Simulation summary

formula & system & method & remark & log10(k_−1/s⁻¹) for the reverse step at 250 °C & log10 γ (γ = reaction probability per collision) at 250 °C \\
\hline
bare Ru(0001) slab & reaction Ru(EtCp)(dmpd) → C14H19Ru* + H* (by C-H scission; Ru(EtCp)(dmpd) = (2,4-dimethylpentadienyl)(ethylcyclopentadienyl)ruthenium) at a full inhibitor layer of (dimethylamino)trimethylsilane (bound by SiMe3(NMe2) → SiC5H14N* + ½ H2; 1.9 per nm²), less one molecule per cell,, 1.57 nm² cell, gas at 10 Pa & transition-state theory on rev-vdW-DF2//r2SCAN+rVV10 & not checked against measurements; an unconfirmed saddle; with estimated vibrations & 5.5 & 0.0 \\